Simulation summary

r2SCAN-D4//ωB97X-D3(BJ) gives the insertion channel of the gas-phase SiH2 + RhCl(CO)2 reaction leading to Rh(SiH2Cl)(CO)2 (remark: the same calculation in ωB97M-V missed its lab check on transition metals' reaction enthalpies; the bond is only partly broken in the product) a ΔrH(298 K) of -319.3 kJ/mol.
ωB97M-V//PBE0-D3(BJ) gives the gas-phase reaction WCp2H2 + H2O → WCpH2(OH) + CpH (remark: not checked against measurements) a ΔH_rxn at 298 K of 146.0 kJ/mol, a G(products) − G(reactants) at 298 K and 1 bar of 129 kJ/mol, a G(products) − G(reactants) at 500 K and 1 bar of 117 kJ/mol and a G(products) − G(reactants) at 700 K and 1 bar of 105 kJ/mol.
ωB97M-V//PBE0-D3(BJ) predicts that the gas-phase reaction Ga(OMe)3 + NH3 → Ga(NH2)(OMe)2 + MeOH (remark: not checked against measurements) has a ΔH_rxn at 298 K of 12.3 kJ/mol, a G(products) − G(reactants) at 298 K and 1 bar of 7 kJ/mol, a G(products) − G(reactants) at 500 K and 1 bar of 1 kJ/mol and a G(products) − G(reactants) at 700 K and 1 bar of -6 kJ/mol.
PBE0-D3(BJ) predicts that the gas-phase reaction SbEt3 + NH3 → SbEt2(NH2) + C2H6 (remark: not checked against measurements) has a ΔH_rxn at 298 K of -13.4 kJ/mol and a ΔrS(298 K, 1 bar) of 17 J/(mol K).
PBE0-D3(BJ) gives the gas-phase reaction Se(vinyl)2 → SeH(vinyl) + C2H2 (remark: not checked against measurements) a ΔH_rxn at 298 K of 168.9 kJ/mol and a ΔrS(298 K, 1 bar) of 142 J/(mol K).
PW6B95-D3(BJ)//ωB97X-D3(BJ) gives the protonolysis reaction NbBr5(g) + CH3OH(g) → Nb(CH3O)Br4(g) + HBr(g) (remark: the same calculation in ωB97M-V missed its lab check on transition metals' reaction enthalpies) a ΔrH(298 K) of -33.4 kJ/mol.
CCSD(T)//PBE0-D3(BJ) gives the gas-phase reaction Al(CH3CH(CH3)O)(CH3)2 → AlH(CH3)2 + CH3C(CH3)O (remark: the same calculation in ωB97M-V missed its lab check) a ΔrH(298 K) of 193.3 kJ/mol.
PW6B95-D3(BJ)//ωB97X-D3(BJ) gives the gas-phase abstraction Ru(CH2CHCHCH2)(PhEt) + OH → Ru(cyclo[C(CHCH3)CHCHCHCHCH])(CH2CHCHCH2) + H2O (PhEt: ethylbenzene) (remark: the same calculation in ωB97M-V missed its lab check on transition metals' reaction enthalpies) a ΔrH(298 K) of -122.6 kJ/mol.